Calculated properties

At the N12 level, a neutral Al vacancy in CrAlF6 [R-3] (32-atom cell) shows a theoretical largest gap near E_F of 0.979 eV and a theoretical E_LUMO − E_HOMO of 0.167 eV.

At the SG4 level, a film with its surfaces parallel to the (10-10) planes of BiCa (~13 Å thick) (remark: doubtful) shows a DOS near E_F (about ±0.2 eV) of 0.339 states/eV per atom.